First-principles data

Task: estimate the RPBE at r²SCAN's lattice result for the N-N pair (N_i–N_i) in 2H-AlN (Cs geometry, charge q = +2).
Answer: shortest N–N bond length at the defect 1.285 angstrom